DFT results

An unsupported (100) film with a thickness of 0.46 nm, made of cubic Nb3Al (Pm-3n) (3-layer slab, Al/Nb-terminated on both sides, transport along the lower-conductivity in-plane <100> direction at 300 K) was studied in r2SCAN (remark: not checked against measurements; magnetic here, unlike the bulk, perhaps spuriously; functionals differ widely on its moments), where its width-normalized ballistic conductance equals 3.18 G₀/nm, its conductance per unit cross-section in the ballistic limit equals 0.541 ×10¹⁵ S/m², its per-area ballistic conductance ratio (G/A)/(G/A)_bulk equals 0.561, its conductivity relative to bulk at the same constant relaxation time equals 0.741 and its relative contribution of the majority spin channel to the total ballistic conductance equals 66 %.
Within r2SCAN on rescaled PBEsol geometries, an unsupported (110) film with a thickness of 1.1 nm, made of cubic Ni (Fm-3m) (9-layer slab at 300 K, current in the [001] direction) (remark: not checked against measurements) is found to have a width-normalized ballistic conductance at ΔE_F = -0.2 eV of 17.8 G₀/nm, a width-normalized ballistic conductance at ΔE_F = -0.1 eV of 19.3 G₀/nm, a width-normalized ballistic conductance at ΔE_F = +0.1 eV of 18.3 G₀/nm and a width-normalized ballistic conductance at ΔE_F = +0.2 eV of 17.8 G₀/nm.
An unsupported (10-11) film with a thickness of 0.42 nm, made of hexagonal Re (P63/mmc) (4 atomic planes, top and bottom Re-terminated and truncated 0.35 Å above the next plane, [11-2-3] transport at 300 K) was studied in PBEsol on rescaled r2SCAN geometries (remark: not checked against measurements), where its width-normalized ballistic conductance equals 5.29 G₀/nm, its conductance per unit cross-section in the ballistic limit equals 0.976 ×10¹⁵ S/m², its per-area ballistic conductance ratio (G/A)/(G/A)_bulk equals 0.685 and its conductivity relative to bulk at the same constant relaxation time equals 0.293.
Within PBEsol + non-self-consistent spin-orbit coupling on rescaled r2SCAN geometries, a free-standing 1.78 nm thick (10-10) film of Ta2N (P-3m1) (20 atomic layers, both faces Ta-terminated and cut 0.89 Å above the next Ta layer, 300 K, current along [0001]) (remark: not checked against measurements; functionals differ widely on its moments) is found to have a width-normalized ballistic conductance at ΔE_F = -0.2 eV of 14.1 G₀/nm, a width-normalized ballistic conductance at ΔE_F = -0.1 eV of 14.7 G₀/nm, a width-normalized ballistic conductance at ΔE_F = +0.1 eV of 14.6 G₀/nm and a width-normalized ballistic conductance at ΔE_F = +0.2 eV of 14.3 G₀/nm.
Within RPBE on rescaled r2SCAN geometries, a free-standing 1.79 nm thick (001) film of PtSi (Pnma) (24 atomic layers, both faces Si-terminated and cut 0.66 Å above the next Pt layer, 300 K, current along [100]) (remark: not checked against measurements) is found to have a width-normalized ballistic conductance of 7.94 G₀/nm, a conductance per unit cross-section in the ballistic limit of 0.341 ×10¹⁵ S/m², a per-area ballistic conductance ratio (G/A)/(G/A)_bulk of 0.785 and a conductivity relative to bulk at the same constant relaxation time of 0.638.
Within PBEsol on rescaled r2SCAN geometries, an unsupported (010) film with a thickness of 0.64 nm, made of orthorhombic Cu3Al (Pmmn) (5 atomic planes, both surfaces terminated by mixed Al-Cu layers, b longer than a, at 300 K, conduction along [100]) (remark: not checked against measurements) is found to have a width-normalized ballistic conductance at ΔE_F = -0.2 eV of 9.23 G₀/nm, a width-normalized ballistic conductance at ΔE_F = -0.1 eV of 9.63 G₀/nm, a width-normalized ballistic conductance at ΔE_F = +0.1 eV of 8.70 G₀/nm and a width-normalized ballistic conductance at ΔE_F = +0.2 eV of 8.28 G₀/nm.
Within PBEsol on rescaled r2SCAN geometries, an unsupported (111) film with a thickness of 3.08 nm, made of cubic Rh (Fm-3m) (14 atomic layers thick, top surface covered by an ordered oxygen overlayer at 8 atoms nm⁻², T = 300 K, current ∥ [1-21]) (remark: not checked against measurements) is found to have a width-normalized ballistic conductance of 62.5 G₀/nm, a conductance per unit cross-section in the ballistic limit of 1.58 ×10¹⁵ S/m², a per-area ballistic conductance ratio (G/A)/(G/A)_bulk of 0.682 and a conductivity relative to bulk at the same constant relaxation time of 0.514.
A free-standing 0.4 nm thick (11-20) film of Ni2Al3 (P-3m1) (2 atomic layers, 300 K, current along [0001]) was studied in RPBE on rescaled r2SCAN geometries (remark: not checked against measurements), where its width-normalized ballistic conductance equals 5.52 G₀/nm, its conductance per unit cross-section in the ballistic limit equals 1.05 ×10¹⁵ S/m², its per-area ballistic conductance ratio (G/A)/(G/A)_bulk equals 2.34 and its conductivity relative to bulk at the same constant relaxation time equals 1.64.
Within r2SCAN, an unsupported (0001) film with a thickness of 0.71 nm, made of hexagonal WC (P-6m2) (5 atomic layers thick, W-terminated top and bottom, top side covered with 6.8 ordered N adatoms per nm², current in the [1-100] direction at 300 K) (remark: not checked against measurements) is found to have a width-normalized ballistic conductance of 5.89 G₀/nm, a conductance per unit cross-section in the ballistic limit of 0.643 ×10¹⁵ S/m², a per-area ballistic conductance ratio (G/A)/(G/A)_bulk of 2.43, a conductivity relative to bulk at the same constant relaxation time of 2.13 and a G_bal/G_bal,clean along the same crystal direction of 1.25.
Within PBEsol on rescaled r2SCAN geometries, an unsupported (112) film with a thickness of 0.68 nm, made of tetragonal NbAs (I41md) (6 atomic layers thick, different top and bottom surfaces, ordered adsorption of O (3.2 atoms/nm²) on the Nb-terminated top only, conduction along [1-10] at 300 K) (remark: not checked against measurements; functionals differ widely on its moments) is found to have a width-normalized ballistic conductance of 1.76 G₀/nm, a conductance per unit cross-section in the ballistic limit of 0.202 ×10¹⁵ S/m², a per-area ballistic conductance ratio (G/A)/(G/A)_bulk of 3.29, a conductivity relative to bulk at the same constant relaxation time of 0.921 and a G_bal/G_bal,clean along the same crystal direction of 0.494.
Within PBEsol + non-self-consistent spin-orbit coupling on rescaled r2SCAN geometries, an unsupported (010) film with a thickness of 1.21 nm, made of orthorhombic PdSi (Pnma) (7-layer slab at 300 K, current in the [100] direction) (remark: not checked against measurements) is found to have a width-normalized ballistic conductance at ΔE_F = -0.2 eV of 6.91 G₀/nm, a width-normalized ballistic conductance at ΔE_F = -0.1 eV of 8.12 G₀/nm, a width-normalized ballistic conductance at ΔE_F = +0.1 eV of 7.90 G₀/nm and a width-normalized ballistic conductance at ΔE_F = +0.2 eV of 7.91 G₀/nm.
An unsupported (0001) film with a thickness of 0.79 nm, made of hexagonal Co (P63/mmc) (4 atomic layers thick, top surface covered by an ordered hydrogen overlayer at 9.6 atoms nm⁻², T = 300 K, current ∥ [1-100]) was studied in RPBE on rescaled PBEsol geometries (remark: not checked against measurements), where its width-normalized ballistic conductance equals 11.5 G₀/nm, its conductance per unit cross-section in the ballistic limit equals 1.10 ×10¹⁵ S/m², its per-area ballistic conductance ratio (G/A)/(G/A)_bulk equals 1.06, its conductivity relative to bulk at the same constant relaxation time equals 0.977 and its relative contribution of the majority spin channel to the total ballistic conductance equals 46 %.
An unsupported (001) film with a thickness of 1.88 nm, made of orthorhombic IrSi (Pnma) (24 atomic layers thick, terminated on each side by Si 0.89 Å above the next Ir plane before relaxation, current in the [010] direction at 300 K) was studied in PBEsol + non-self-consistent spin-orbit coupling on rescaled r2SCAN geometries (remark: not checked against measurements), where its width-normalized ballistic conductance equals 15.1 G₀/nm, its conductance per unit cross-section in the ballistic limit equals 0.624 ×10¹⁵ S/m², its per-area ballistic conductance ratio (G/A)/(G/A)_bulk equals 0.918 and its conductivity relative to bulk at the same constant relaxation time equals 0.750.
Within PBEsol + non-self-consistent spin-orbit coupling on rescaled r2SCAN geometries, an unsupported (101) film with a thickness of 1.88 nm, made of tetragonal Al3Hf (I4/mmm) (D0_22, 21-layer slab, both surfaces Al-terminated, cleavage plane 0.90 Å above the next Al plane, T = 300 K, transport along [1-1-1]) (remark: not checked against measurements; partly reconstructed from the ideal cut) is found to have a width-normalized ballistic conductance at ΔE_F = -0.2 eV of 10.6 G₀/nm, a width-normalized ballistic conductance at ΔE_F = -0.1 eV of 9.98 G₀/nm, a width-normalized ballistic conductance at ΔE_F = +0.1 eV of 8.13 G₀/nm and a width-normalized ballistic conductance at ΔE_F = +0.2 eV of 7.44 G₀/nm.
An unsupported (0001) film with a thickness of 5.1 nm, made of hexagonal Ti (P63/mmc) (22-layer slab at 300 K, current in the [1-100] direction) was studied in RPBE on rescaled r2SCAN geometries (remark: not checked against measurements; functionals differ widely on its moments), where its width-normalized ballistic conductance at ΔE_F = -0.2 eV equals 36.0 G₀/nm, its width-normalized ballistic conductance at ΔE_F = -0.1 eV equals 36.4 G₀/nm, its width-normalized ballistic conductance at ΔE_F = +0.1 eV equals 48.5 G₀/nm and its width-normalized ballistic conductance at ΔE_F = +0.2 eV equals 65.1 G₀/nm.
An unsupported (110) film with a thickness of 1.13 nm, made of cubic CoSi2 (Fm-3m) (6 atomic layers thick, top surface covered by an ordered hydrogen overlayer at 5 atoms nm⁻², T = 300 K, current ∥ [1-10]) was studied in PBEsol on rescaled r2SCAN geometries (remark: not checked against measurements), where its width-normalized ballistic conductance at ΔE_F = -0.2 eV equals 8.35 G₀/nm, its width-normalized ballistic conductance at ΔE_F = -0.1 eV equals 9.21 G₀/nm, its width-normalized ballistic conductance at ΔE_F = +0.1 eV equals 9.77 G₀/nm and its width-normalized ballistic conductance at ΔE_F = +0.2 eV equals 8.64 G₀/nm.
An unsupported (01-12) film with a thickness of 0.21 nm, made of trigonal Pt2Al3 (P-3m1) (3-layer slab at 300 K, current in the [2-1-10] direction) was studied in PBEsol on rescaled r2SCAN geometries (remark: not checked against measurements), where its width-normalized ballistic conductance at ΔE_F = -0.2 eV equals 3.38 G₀/nm, its width-normalized ballistic conductance at ΔE_F = -0.1 eV equals 3.51 G₀/nm, its width-normalized ballistic conductance at ΔE_F = +0.1 eV equals 3.84 G₀/nm and its width-normalized ballistic conductance at ΔE_F = +0.2 eV equals 4.11 G₀/nm.
Within RPBE on rescaled r2SCAN geometries, an unsupported (110) film with a thickness of 1.76 nm, made of tetragonal Os2Al3 (I4/mmm) (8-layer slab at 300 K, current in the [1-10] direction) (remark: not checked against measurements) is found to have a width-normalized ballistic conductance of 12.1 G₀/nm, a conductance per unit cross-section in the ballistic limit of 0.525 ×10¹⁵ S/m², a per-area ballistic conductance ratio (G/A)/(G/A)_bulk of 0.942 and a conductivity relative to bulk at the same constant relaxation time of 0.515.
An unsupported (100) film with a thickness of 3.09 nm, made of cubic OsSi (Pm-3m) (thickness 21 atomic layers, two Si-terminated surfaces, T = 300 K, I ∥ [011]) was studied in RPBE on rescaled r2SCAN geometries (remark: not checked against measurements; functionals differ widely on its moments), where its width-normalized ballistic conductance at ΔE_F = -0.2 eV equals 21.5 G₀/nm, its width-normalized ballistic conductance at ΔE_F = -0.1 eV equals 20.8 G₀/nm, its width-normalized ballistic conductance at ΔE_F = +0.1 eV equals 18.9 G₀/nm and its width-normalized ballistic conductance at ΔE_F = +0.2 eV equals 18.3 G₀/nm.